Simulation summary

Pca2_1 Hf0.5Zr0.5O2 (001) slab in vacuum (2 cation layers), c-axis bulk polarization, alternating hafnium and zirconium planes, uncovered surfaces, face polarity assigned as cut | LDA on r2SCAN+rVV10 geometries (remark: not checked against measurements) | parent-crystal ΔE vs. bulk monoclinic (P21/c) 43.9 meV per cation
the reaction cyclo[CH2CH2CH2CH2CH2CH2]* → cyclo[CH2CH2CH2CH2CH2CH]* + H* on Mo(110) | non-spin-polarized r2SCAN+rVV10//rev-vdW-DF2 in VASP (remark: the same calculation in rev-vdW-DF2 missed its lab check; these minima needn't be the lowest) | forward activation energy from the local minimum immediately preceding the transition state 0.691 eV | barrier of the reverse reaction from the nearest minimum on the product side of the transition state 1.072 eV
gaseous GeCl3(NCO), name: trichloro(isocyanato)germane | r2SCAN-D4//ωB97X-D3(BJ) (remark: not checked against measurements) | VIE 10.90 eV | adiabatic ionisation energy 10.74 eV | EA (vertical) 0.67 eV | EA_adiab 2.08 eV | vertical electron detachment energy of the anion 3.66 eV
N at the 70° (10 -6 -4 1)/(8 -6 -2 -9) asymmetric GB in hcp Ru, lowest arrangement found, 1.99 solute atoms per nm² | r2SCAN + Landauer transport (remark: this method missed its lab check on pure metals' clean boundaries; a lower structure may exist) | change in specific resistance relative to the clean grain boundary 0.012 fΩ m² | specific resistance 0.771 fΩ m² | ⟨R⟩ for electrons impinging from the (10 -6 -4 1) grain 52.0 % | ⟨R⟩ for electrons impinging from the (8 -6 -2 -9) grain 57.8 % | area-normalised Landauer conductance, G/A 0.7116 ×10¹⁵ S/m²
reaction TaCl4(OSiH3)(g) + e⁻ → TaCl4⁺(g) + SiH3O(g) + 2e⁻ | r2SCAN-D4//ωB97X-D3(BJ) (remark: not checked against measurements) | thermochemical onset at 0 K 11.69 eV
diamond cubic elemental silicon in #227, Ta_Si defect, spin-polarized, total moment 0 μB at charge state +1 and 1 μB at charge state 0 | DD-r2SCAN | mass-weighted atomic displacement between the relaxed +1 and 0 charge states 11.57 amu^½ Å | ΔR_max between charge states +1 and 0 0.78 Å
amorphous SiO2 with 4.1 OH/nm², reaction [C6H4N3]* + HfCl4 → Cl* + [C6H4N3]HfCl3 at a full inhibitor layer of benzotriazole (bound by benzotriazole + OH* → C6H4N3* + H2O; 2.1 per nm²), 1.45 nm² periodic slab, gas held at 10 Pa | transition-state theory on rev-vdW-DF2//r2SCAN+rVV10 (remark: not checked against measurements; an unconfirmed saddle; one patch of a glass that a learned potential made; the slab has a lower form; with estimated vibrations) | log10 of the net rate per site in s⁻¹ at 150 °C, ignoring competing reactions -8.0 | log10 of the net rate per site in s⁻¹ at 250 °C, ignoring competing reactions -6.5 | log10 of the net rate per site in s⁻¹ at 350 °C, ignoring competing reactions -5.5
nitrogen substituting for oxygen in amorphous indium gallium zinc oxide (In:Ga:Zn = 3:1:2), O site, pre-defect bonds 1.93/1.94 Å to Zn and 2.05 Å to In, EF = EC, vs. ½N2 and ½O2 | DD-PBE0 (remark: a learned potential made the glass; not checked against measurements, and a related check on crystals missed; a single hole may be bound too weakly; one site in one model) | E_form, charge state 0 4.61 eV
bare WC(0001), ending in W, bis(ethylcyclopentadienyl)ruthenium adsorbed on a full inhibitor layer of aniline (bound by aniline → C6H6N* + ½ H2; 3.4 per nm²), less one molecule per cell,, 0.88 nm² periodic slab, gas held at 10 Pa | transition-state theory on r2SCAN+rVV10 (remark: not checked against measurements; crowded by its periodic images; with estimated vibrations) | log10 of the equilibrium fractional coverage by the intact molecule at 250 °C, ignoring reactions -2.6
reaction RuCl4* + Si* → RuCl3* + SiCl* on Ru/Si-terminated CsCl-type RuSi(110) | r2SCAN+rVV10//rev-vdW-DF2 (remark: the same calculation in rev-vdW-DF2 missed its lab check; the barrier may be too low, as DFT didn't follow the whole path) | transition-state energy relative to the separately adsorbed reactants 0.46 eV
an intermediate of the gas-phase ligand exchange AlCl3 + Al(C2H5)3 → Al(C2H5)Cl2 + Al(C2H5)2Cl, singlet, with both the old and the new bonds | PBE0-D3(BJ)//ωB97X-D3(BJ) (remark: not checked against measurements) | enthalpy minus the summed enthalpies of the isolated reactants, all at 298 K -131.4 kJ mol⁻¹
layered hexagonal (held flat) GaN with B on 20.8% of the cation sites, stress-free, one quasi-random Ga38B10N48 cell | GGA-PBEsol (remark: not checked against measurements) | unit-cell parameter a 3.078 Å | lattice constant c 5.371 Å
β-Si3N4(0001) precovered with 6.0 F nm⁻² and 6.0 NH nm⁻², with a further 5.3 HF nm⁻² adsorbed, reaction HF(g) → HF(surface, split or whole), surface unit cell of 1.50 nm² | rev-vdW-DF2//r2SCAN+rVV10 (remark: not checked against measurements; a rebuilt layer, which a real surface needn't reach) | mean reaction energy between zero coverage and this coverage -0.89 eV | average reaction energy from 4.0 per nm² to this coverage -1.04 eV
the reaction Ta(N(CH3)2)(NH3)* → Ta(N(CH3)2)* + NH3* on N-terminated ε-TaN(10-11) | rev-vdW-DF2 (remark: this method missed its lab check) | barrier height from the adsorbed reactant to the transition state 0.75 eV
gaseous AlMe(OtBu), name: (tert-butoxo)(methyl)aluminium | B2GP-PLYP-D3(BJ)//ωB97X-D3(BJ) (remark: not checked against measurements) | VIE 6.99 eV | adiabatic ionisation energy 6.12 eV | EA (vertical) 0.67 eV | EA_adiab 0.97 eV | vertical electron detachment energy of the anion 1.22 eV
aqueous-phase [OsO4(OH)]−, singlet trigonal-bipyramidal complex | ωB97M-V/SMD//B3LYP-D4 with no outer waters | smallest Os–O Wiberg index among the oxo groups 1.32 | greatest Wiberg BO of any Os–oxo bond 1.33 | Os-OH bond order (Wiberg) 0.35